Simulation summary

crystal & space group & system & theory & calculated band gap [eV] \\
\hline
BaLuP₂O₈ & P3̄m1, no. 164 & at 8 GPa & r²SCAN & 0.00 \\